Simulation summary

As1 Ba1 Ga1 O1 (P63mc)
functional: r2SCAN with spin–orbit coupling
intrinsic carrier concentration ni at T = 600 K: 1.3e+14 cm⁻³
intrinsic carrier concentration ni at T = 900 K: 1.6e+16 cm⁻³

ordered Mg0.75Cd0.25S (P-43m)
functional: r2SCAN meta-GGA
energy above the convex hull: 24 meV per atom
crystal binding energy relative to isolated atoms: 3.69 eV/atom
density: 2.79 g/cc

As3 Ge1 Si2 (C2/m), n-type carriers
functional: r2SCAN with spin–orbit coupling
remark: The undoped crystal's own electrons and holes change the coefficient by 10 μV/K or more up to 10¹⁸ per cm³ at 900 K, and the second set's often at heavier doping and lower temperature too. Those values hang on the gap, and on giving electrons and holes the same relaxation time. r2SCAN usually makes a gap too narrow. HSE06 gives these bands a gap of 1.24 eV
S (300 K, doping 1e+18 cm⁻³): -487 μV/K
S (300 K, doping 1e+19 cm⁻³): -292 μV/K
S (300 K, doping 1e+20 cm⁻³): -120 μV/K
S (300 K, doping 1e+21 cm⁻³): -32 μV/K

Na1.5Li1.5CrF6 garnet, at T = 300 K
functional: r2SCAN+U
median heat-carrier MFP: 12 nm
median speed of heat-carrying phonons: 2.8 km/s
median τ of heat-carrying phonons: 4.3 ps

Ag1 F1 Sr1 Te1 (P4/nmm), n-type carriers
functional: HSE06 with spin–orbit coupling
S (600 K, doping 1e+18 cm⁻³): -408 μV/K
S (600 K, doping 1e+19 cm⁻³): -218 μV/K
S (600 K, doping 1e+20 cm⁻³): -74 μV/K

As2 Be1 K4 (R-3m)
functional: r2SCAN with spin–orbit coupling
remark: The undoped crystal's own electrons and holes change the coefficient by 10 μV/K or more up to 10¹⁸ per cm³ at 900 K, and the second set's often at heavier doping and lower temperature too. Those values hang on the gap, and on giving electrons and holes the same relaxation time. r2SCAN usually makes a gap too narrow. HSE06 gives these bands a gap of 1.55 eV; The holes are so heavy that they may hop rather than move in bands, which the calculation assumes
intrinsic carrier concentration ni at T = 900 K: 4.6e+16 cm⁻³

Ag2 B1 Ga1 O4 (I-4)
functional: r2SCAN meta-GGA
strongest IR peak position: 844 cm⁻¹
intensity of the strongest IR band: 2871 km/mol
total IR intensity: 5980 km/mol
highest longitudinal-optic (LO) polar mode frequency: 954 cm⁻¹

barium orthotellurate (R-3)
functional: r2SCAN meta-GGA
ω_max: 667 cm⁻¹
mean vibrational frequency: 284 cm⁻¹
Debye temp. (from avg. phonon frequency): 546 K
widest gap in the phonon density of states: 61 cm⁻¹
energy of zero-point lattice vibrations: 52.9 meV per atom
mass-specific isochoric heat capacity at 298 K: 0.324 kJ/(kg K)

Ag3F4 (I-42d)
functional: r2SCAN and HSE06
static dielectric constant: 13.0

nickel(III) fluoride (R-3), at T = 600 K
functional: r2SCAN+U
median heat-carrier MFP: 17 nm
median speed of heat-carrying phonons: 3.6 km/s
median τ of heat-carrying phonons: 4.5 ps

CoSc7Br12 (R-3)
functional: HSE06 with spin–orbit coupling
remark: The electrons are so heavy that they may hop rather than move in bands, which the calculation assumes
intrinsic S at 300 K: 510 μV/K
intrinsic S at 600 K: 316 μV/K
intrinsic S at 900 K: 238 μV/K

B2 Ir5 Mg2 Ti1 (P4/mbm), n-type carriers
functional: r2SCAN with spin–orbit coupling
remark: The undoped crystal's own electrons and holes change the coefficient by 10 μV/K or more up to 10²¹ per cm³ at 300 K, up to 10²¹ at 600 K and up to 10²¹ at 900 K, and the second set's often at heavier doping and lower temperature too. Those values, of which some even have their sign reversed, hang on the overlap, and on giving electrons and holes the same relaxation time. r2SCAN can close a real gap
S (300 K, doping 1e+18 cm⁻³): 6 μV/K
S (300 K, doping 1e+19 cm⁻³): 6 μV/K
S (300 K, doping 1e+20 cm⁻³): 6 μV/K
S (300 K, doping 1e+21 cm⁻³): 5 μV/K

Pb1 Pt5 Si1 (P4/mmm)
functional: r2SCAN meta-GGA
plasma frequency ωp: 2.9 eV
rms electron speed at EF: 0.57 ×10⁶ m/s
logarithmic average phonon frequency ω_log: 9.6 meV
λ-weighted rms phonon frequency √⟨ω²⟩: 14 meV
EPC constant λ × second moment of the phonon energy ⟨ω²⟩: 33 meV²
λ-weighted median phonon energy: 9.5 meV

Ba2Y2O5 (C2/m), electrons
functional: HSE06 with spin–orbit coupling
S (600 K, doping 1e+18 cm⁻³): -600 μV/K
S (600 K, doping 1e+19 cm⁻³): -402 μV/K
S (600 K, doping 1e+20 cm⁻³): -212 μV/K
S (600 K, doping 1e+21 cm⁻³): -71 μV/K

eta-trimanganese dinitride, at T = 600 K
functional: r2SCAN meta-GGA
median heat-carrier MFP: 9.0 nm
median speed of heat-carrying phonons: 3.1 km/s
median τ of heat-carrying phonons: 3.7 ps

La1 Te3 Y1 (Cmcm), at T = 600 K
functional: r2SCAN+rVV10
frequency ω at which the normalized cumulative κL reaches 50%: 48 cm⁻¹
frequency ω at which the normalized cumulative κL reaches 90%: 136 cm⁻¹

Al3 Cr1 S6 (R3), at T = 300 K
functional: r2SCAN meta-GGA
a-axis phonon thermal conductivity κph: 7.8 W/m·K
κL along b: 7.8 W/m·K
c-axis phonon thermal conductivity kph: 5.3 W/m·K

rokühnite (FeCl2·2H2O)
functional: r2SCAN+U+rVV10
shortest O–H distance: 0.98 Å
shortest Fe–O distance: 2.05 Å
shortest H–Cl distance: 2.18 Å

Ca2 N3 Ta1 (Cmc21), at T = 600 K
functional: r2SCAN meta-GGA
frequency ω at which the normalized cumulative κL reaches 50%: 60 cm⁻¹
frequency ω at which the normalized cumulative κL reaches 90%: 180 cm⁻¹

zincblende carborundum
functional: r2SCAN meta-GGA
mass-specific isochoric heat capacity at 298 K: 0.660 kJ/(kg K)

CaSnF6 (R-3)
functional: r2SCAN meta-GGA
rms thermal displacement of Ca atoms parallel to c at 298 K: 0.118 Å
u_rms of Ca perpendicular to c at 298 K: 0.126 Å
rms thermal displacement of Sn atoms parallel to c at 298 K: 0.111 Å
u_rms of Sn perpendicular to c at 298 K: 0.118 Å
rms thermal displacement of F atoms parallel to c at 298 K: 0.176 Å
u_rms of F perpendicular to c at 298 K: 0.170 Å

TeO3 (P6322), at 600 K
functional: r2SCAN meta-GGA
median group velocity vg of the heat carriers in the direction of maximum thermal conductivity: 3.3 km/s
median lifetime of phonons carrying heat along the best-conducting direction: 7.3 ps

Gd5 O12 Ru2 (C2/m), at T = 600 K
functional: r2SCAN meta-GGA
frequency ω at which the normalized cumulative κL reaches 50%: 58 cm⁻¹
frequency ω at which the normalized cumulative κL reaches 90%: 239 cm⁻¹

Cd1 Ge1 In2 N4 (I-42m), at T = 600 K
functional: r2SCAN meta-GGA
median heat-carrier MFP: 97 nm
median speed of heat-carrying phonons: 3.1 km/s
median τ of heat-carrying phonons: 30 ps

NbRh3 (Pm-3m)
functional: r2SCAN meta-GGA
electron-phonon coupling parameter λep: 0.26
percentage of the electron-phonon coupling constant λ from the three lowest branches: 24 %
superconducting transition temperature: 0.00 K
Tc (anisotropic): 0.00 K
electronic specific heat coefficient γ including electron-phonon enhancement: 5.9 mJ/(K² mol of formula units)
density of states at the Fermi level for both spins: 0.50 per eV per atom

Ge2 S4 Si1 (P21/c), n-type carriers
functional: r2SCAN with spin–orbit coupling
S (600 K, doping 1e+18 cm⁻³): -708 μV/K
S (600 K, doping 1e+19 cm⁻³): -510 μV/K
S (600 K, doping 1e+20 cm⁻³): -313 μV/K
S (600 K, doping 1e+21 cm⁻³): -126 μV/K

F1 Mn2 O3 (Amm2), at T = 600 K
functional: r2SCAN+U
median group velocity vg of the heat carriers in the direction of maximum thermal conductivity: 3.7 km/s
median lifetime of phonons carrying heat along the best-conducting direction: 2.4 ps

Ag1 Bi1 O1 Te1 (P4/nmm)
functional: r2SCAN meta-GGA
shortest Bi–O distance: 2.37 Å
nearest-neighbour Ag–Ag distance: 2.89 Å
shortest Ag–Te distance: 2.90 Å

Ge1 Ho1 Na1 O4 (Pnma), at T = 300 K
functional: r2SCAN meta-GGA
lattice thermal conductivity κL: 4.7 W/m·K
isotope-pure lattice thermal conductivity (LTC): 4.7 W/m·K
κph with boundary scattering for 100 nm grains: 3.1 W/m·K
lattice heat diffusivity: 2.0 mm²/s
CV/V: 2.36 MJ/(m³ K)
anharmonic phonon line width in % of frequency (heat-capacity-weighted average): 2.0

ZnFeIrO6 (P-31c)
functional: r2SCAN+U
remark: may be too low, without LO-TO splitting
ω_max: 702 cm⁻¹

LuAu4 (I4/m)
functional: r2SCAN meta-GGA
maximum phonon energy: 18 meV

DyAuPb (F-43m)
functional: r2SCAN with spin–orbit coupling
remark: The undoped crystal's own electrons and holes change the coefficient by 10 μV/K or more up to 10²⁰ per cm³ at 300 K, up to 10²⁰ at 600 K and up to 10²⁰ at 900 K, and the second set's often at heavier doping and lower temperature too. Those values, of which some even have their sign reversed, hang on the overlap, and on giving electrons and holes the same relaxation time. r2SCAN can close a real gap. In the DFT code and without spin-orbit coupling, HSE06 gives these bands no gap
undoped conductivity σ divided by scattering time τ at 300 K: 9.8 ×10¹⁸ per Ω m s
undoped conductivity σ divided by scattering time τ at 600 K: 14 ×10¹⁸ per Ω m s
undoped conductivity σ divided by scattering time τ at 900 K: 19 ×10¹⁸ per Ω m s